DFT results

* BaMg2Sb2 (barium magnesium antimonide) in C2/c: DFT-r2SCAN formation enthalpy -0.86 eV atom⁻¹
* SrCaRu2Si2 (strontium calcium ruthenium silicide) in P4mm: DFT-r2SCAN lattice parameter a 4.270 Å, lattice constant c 7.084 Å, density ρ 4.962 g/cc, average nearest-neighbor distance ⟨dNN⟩ 2.625 Å, average nearest-neighbor distance around Si (CN = 4) 2.398 Å
* CaIrAl4Si2 (calcium iridium aluminum silicide) in P4/mmm: r2SCAN-L mean atomic volume 17.8 Å³ per atom
* In3TeSeS in P3m1: DFT-PBEsol elastic tensor component C44 17.03 GPa, direction-averaged ωp 5.351 eV, ħω_p,ab 5.211 eV, c-axis Drude plasma frequency 5.620 eV, directionally averaged resistivity–mean free path product 14.15 10⁻¹⁶ Ω m², (ρλ)_ab 14.55 10⁻¹⁶ Ω m²
* Nb3RuCN2 in Immm: MACE-MPA-0 (machine-learned potential) GH 110.8 GPa, VRH Young's modulus 292.5 GPa, ν (Hill average) 0.319, polycrystalline longitudinal elastic wave velocity vl 7.025 km/s, transverse wave speed cT in a polycrystalline solid 3.620 km/s, elastic-constant Debye temperature TD 530.5 K
* InAl5As3P3 in P3m1, (0001)-plane biaxial strain: -3%: DFT-r2SCAN calculated lowest direct bandgap 1.562 eV
* zinc blende Si0.5Ge0.5, ε_biax = +2% in the (110) plane, all other strains zero: SOGGA11-X calculated bandgap energy 2.68 eV [experiment: Si0.5Ge0.5 (alloy, amorphous): optical gap 1.45 eV (film, hydrogenated a-Si,Ge:H, about 50 at.% Ge, glow discharge, Tauc plot)]
* CaIrRh in Imma: DFT-r2SCAN density of states within about 0.2 eV of the Fermi energy 0.852 states/eV per atom, direction-averaged ωp 4.270 eV, directionally averaged resistivity–mean free path product 12.59 10⁻¹⁶ Ω m²
* Ra2SrHf2O7 in I4/mmm, on the lattice of Ba2SrHf2O7: MS2 calculated lowest direct bandgap 4.024 eV
* In2Al3P5 in R3m: PET-OMat-S (machine-learned potential) mean atomic volume 23.0 Å³ per atom
* Mg2HfGeSe6 in R3: DFT-r2SCAN (remark: without LO-TO splitting) highest Γ-point phonon frequency 241 cm^-1
* Sr3AsP in Pmmn: DFT-PBEsol (remark: without LO-TO splitting) highest Γ-point phonon frequency 224 cm^-1
* TiPt in P21/m: MACE-MPA-0 (machine-learned potential) (remark: doubtful) formation enthalpy -0.93 eV atom⁻¹
* In5PAs4 in Imm2: PET-MAD-S 1.6 (machine-learned potential) mean atomic volume 27.9 Å³ per atom
* GaAl2AsP2 in Cm: DFT (LDA) calculated lowest direct bandgap 1.588 eV
* RbLaTl2Br6 (rubidium lanthanum thallium bromide) in R3: EV93 direction-averaged hole mass mh (harmonic mean) 1.510 m0
* GaSbSeTe2 in C2/m: rVV10 mean atomic volume 31.9 Å³ per atom
* RhSn in P63/mmc: BEEF-vdW (remark: without LO-TO splitting) highest Γ-point phonon frequency 191 cm^-1
* CuZn2GaTe4 (copper zinc gallium telluride) in I-42m: DFT-HSE06 (remark: doubtful: it includes the strain energy of another functional's geometry) formation enthalpy -0.52 eV atom⁻¹
* BaSrS2O8 in R-3: PET-MAD-S 1.6+D3(BJ) (machine-learned potential) mean atomic volume 14.3 Å³ per atom
* Mg2In2O5 in R3m, +1.5% uniaxial strain along [0001]: DFT-PBEsol lowest optical phonon frequency at Γ (imaginary shown as negative) 62.20 cm^-1, mean electronic dielectric constant ε∞ 4.101, polarization-averaged long-wavelength refractive index 2.025, optical birefringence (extraordinary minus ordinary) -0.054
* ordered Ga0.25In0.75As in P2/m, pressure: 1.5 GPa: DFT-r2SCAN lowest optical phonon frequency at Γ (imaginary shown as negative) 37.15 cm^-1
* BaY intermetallic in P-6m2: DFT-HSE06 mean atomic volume 43.8 Å³ per atom
* MgIrZn in Amm2: DFT-r2SCAN intrinsic resistivity at 300 K 9.3 micro-ohm cm
* ZrMg2Ga in I4/mmm: DFT-PBEsol density of states within about 0.2 eV of the Fermi energy 0.994 states/eV per atom, mean carrier speed at the Fermi energy 3.201 10⁵ m/s, elastic tensor component C11 89.32 GPa, elastic tensor component C12 98.37 GPa, elastic tensor component C13 39.53 GPa, elastic tensor component C33 94.05 GPa
* CrAu3 in Pm-3m: DFT-PBEsol magnetic moment per atom 1.12 μB/atom
* Lu2AlGaW2O12 in P-3: DFT-r2SCAN (remark: without LO-TO splitting) highest Γ-point phonon frequency 932 cm^-1
* Ta4W intermetallic in R-3m: optB86b-vdW density of states within about 0.2 eV of the Fermi energy 1.060 states/eV per atom
* ordered Ta0.5Nb0.5W in P2/m: r2SCAN+SOC formation enthalpy -0.05 eV atom⁻¹
* GeSi5C6 in Pmm2: PET-OMAD-S (machine-learned potential) isotropic average of the lattice thermal conductivity tensor at 300 K 173.2 W m-1 K-1, isotopically pure lattice thermal conductivity κ_pure at 300 K, averaged over x, y and z 218.7 W m-1 K-1
* Pt2Mo-type VNi2 in Immm, [001] axis strained uniaxially by +3%: PET-OMAD-S (machine-learned potential) ΔE vs. the undeformed cell 8.291 meV atom⁻¹, σ_uniaxial (tensile > 0) 7.732 GPa
* NbTa5 intermetallic in Cmmm: BEEF-vdW mean atomic volume 18.3 Å³ per atom